| Crystal | Space group | Case | Theory | Remark | Result |
|---|---|---|---|---|---|
| MnFe5Co6 | C2/m, monoclinic | Cu dopant on a Co site (next to 6 Fe and 2 Mn), 1 in 12 | GGA-PBEsol | - | density of states within about 0.4 eV of the Fermi level 0.731 states/eV per atom; spin polarisation near the Fermi level -46.07 %; net spin moment of the cell 52.08 μB; largest spin moment on one atom 3.004 μB |
| HfZrS3Te | P-3m1, trigonal | Br dopant on a S site (site 3 of 3), 1 in 18 | optB88-vdW | - | density of states within about 0.4 eV of the Fermi level 0.282 states/eV per atom |
| TaPt2SSe5 | P3m1, trigonal | As dopant on a S site, 1 in 4 | mTASK | - | density of states within about 0.4 eV of the Fermi level 0.233 states/eV per atom |
| La2Zn2In3 | P2_1/m, monoclinic | Au dopant on a Zn site, 1 in 8 | r2SCAN+D4 | doubtful: the average over energy may be far from the value at the Fermi level itself, and can even change the other way | density of states within about 0.4 eV of the Fermi level 0.471 states/eV per atom |
| PdAgTl2Cl6 | I4/m, tetragonal | Cd dopant on a Tl site, 1 in 6 | vdW-DF-C09 | - | density of states within about 0.4 eV of the Fermi level 0.244 states/eV per atom |
| ZnGa8Al2 | P4/mmm | neutral Ga vacancy (site 2 of 3), 33-atom cell | r²SCAN | - | density of states within about 0.4 eV of the Fermi level 0.363 states/eV per atom |
| Sc8Rh4Co2NiPd | P2/m, monoclinic | - | LDA | - | density of states within about 0.4 eV of the Fermi level 0.595 states/eV per atom |
| Mg5Ga4Al4 | P-1 | - | r2SCAN+rVV10 | - | density of states within about 0.4 eV of the Fermi level 0.348 states/eV per atom |
| Nb2MoAl9 | C2/m, monoclinic | neutral Nb-on-Al antisite defect (site 3 of 5), 36-atom cell | HSEsol | - | density of states within about 0.4 eV of the Fermi level 0.260 states/eV per atom; spin polarisation near the Fermi level 0.64 %; net spin moment of the cell 1.572 μB; largest spin moment on one atom 0.544 μB |
| Ta2CSe2 | C2/m, monoclinic | - | r2SCAN+D3(BJ) | - | density of states within about 0.4 eV of the Fermi level 0.216 states/eV per atom |
| TiV2 | Fd-3m | neutral Ti vacancy, 24-atom cell | OFR2 | - | density of states within about 0.4 eV of the Fermi level 1.483 states/eV per atom |
| Ca4SnP | P4/mmm, tetragonal | neutral vacancy on the Sn sublattice, 24-atom cell | GGA-PBEsol | - | density of states within about 0.4 eV of the Fermi level 0.541 states/eV per atom |
| Ta4N5 | I4/m | Pb substituting for Ta, 1 in 16 | HSEsol | - | density of states within about 0.4 eV of the Fermi level 0.158 states/eV per atom |
| Y8NSe3S3 | R-3m | neutral N interstitial, 30-atom cell | HISS | - | density of states within about 0.4 eV of the Fermi level 0.337 states/eV per atom |
| Pd2Au3In3 | P31m, trigonal | - | GGA-PBEsol | - | density of states within about 0.4 eV of the Fermi level 0.240 states/eV per atom |
| Mo3B2 | P4/mbm, tetragonal | Cr dopant on a Mo site (12-fold site), 1 in 18 | BEEF-vdW | - | density of states within about 0.4 eV of the Fermi level 0.565 states/eV per atom |
| IrPtNi2Al4 | C2/m, monoclinic | - | HSE | - | density of states within about 0.4 eV of the Fermi level 0.306 states/eV per atom |
| ordered Hf0.25Ti0.75Si | Pmc2_1, orthorhombic | neutral vacancy on the Si sublattice (next to 2 Hf, 2 Si and 5 Ti), 32-atom cell | r2SCAN+SOC | - | density of states within about 0.4 eV of the Fermi level 0.500 states/eV per atom |
| YRu4P2 | P42/mnm | Cu substituting for Ru, 1 in 16 | HSE | - | density of states within about 0.4 eV of the Fermi level 0.482 states/eV per atom |
| Ir7Si | Fm-3m | neutral B interstitial, 32-atom cell | HSE | - | density of states within about 0.4 eV of the Fermi level 0.495 states/eV per atom |
| TaVPt6 | P4/mmm, tetragonal | Hf dopant on a vanadium site, 1 in 4 | r²SCAN | doubtful | density of states within about 0.4 eV of the Fermi level 0.473 states/eV per atom; spin polarisation near the Fermi level 57.47 % |
| Sr3MgAg8 | Cm, monoclinic | neutral Sr self-interstitial, 36-atom cell | HSEsol | doubtful: a label or description may not fit the structure that was computed | density of states within about 0.4 eV of the Fermi level 0.418 states/eV per atom |
| La4Ni3Sb8 | Fmm2, orthorhombic | neutral vacancy on the Sb sublattice (site 2 of 3), 30-atom cell | AM05 | - | density of states within about 0.4 eV of the Fermi level 0.574 states/eV per atom |
| WRu4Al3 | I4/mmm, tetragonal | - | HSE | - | density of states within about 0.4 eV of the Fermi level 0.216 states/eV per atom |